First-principles data

At the r2SCAN+rVV10 level, NdSBr (P2₁/c, #14) shows a D_calc of 5.05 g/cm^3 and a ΔE vs. competing phases of -4 meV per atom. In the lab, it shows a density of 5.1 g/cm³ (monoclinic, X-ray density).
According to GGA-PBEsol, the (001) surface of Fe2GeSi (P4/mmm) (no spin) has a work function of 4.5 eV.
At the an optimally tuned hybrid with spin-orbit coupling level, Cu₂ZnSnS₄ (I4̄, #82) shows a calculated energy gap of 1.4 eV.
According to r²SCAN, Mg₂CdZnSe₄ (I4̄2m, #121) has an ion-clamped dielectric constant (r²SCAN) of 5.21.
According to r2SCAN+rVV10, a BiTiNbO₆(110) slab (Pna2₁, #33) (remark: about 0.7 eV more on a face of like energy) has an ionization potential (semilocal DFT) of 5.80 eV and an electron affinity (semilocal DFT) of 3.06 eV.
According to r2SCANh, Sc₂₄In₇AsS₄₈ (R3, #146) has a calculated energy gap of 2.2 eV.
At the optB86b-vdW level, W₃Te₂ (I4/mmm, #139) shows a D_calc of 13.17 g/cm^3, a ΔE vs. competing phases of 350 meV per atom and an electronic DOS g(E_F) of 0.66 per eV per atom.
At the r²SCAN level, Zn₂Al₂S₅ (P2₁, #4) shows an incompressibility of 47 GPa.
At the r²SCAN level, LuThIr₄ (F4̄3m, #216) shows an average volume per atom of 18 A^3/atom.
At the r²SCAN level, Ag3CdIn (P21/m) shows an enthalpy of formation of -0.1 eV/atom.
According to r²SCAN, Co₃Ga₂ (P4/mmm, #123) has a square root of the Fermi-surface average of v_F² of 4.18 10⁵ m/s, a plasma frequency along the a axis of 4.91 eV, a Drude plasma frequency for E ∥ b of 4.91 eV and a plasma frequency along the c axis of 2.65 eV.
At the r2SCAN+rVV10 level, Cu4In3AlSe8 (P1) shows an enthalpy of formation of -0.6 eV/atom.
According to r²SCAN, NbW (Cmmm, #65) has an enthalpy of formation of 0.0 eV/atom.
At the RPBE level, the (111) surface of Sc2CuSi3 (Fmmm) shows a ΔE_N (RPBE) of -0.83 eV.
At the r2SCAN+rVV10 level, a HgAlI₄(111̄) slab (P1̄, #2) shows an E_surf of 0.1 J/m2.
At the the study of doping limits (r2SCAN+rVV10, against HSE06's band edges) level, Sb₄Te₃S₃ (Cm, #8) shows an n-type dopability limit below the conduction-band minimum (CBM) of 0.19 eV, a p-type doping limit above the VBM of -0.43 eV and a min(n-type doping limit below CBM, p-type doping limit above VBM) of -0.43 eV.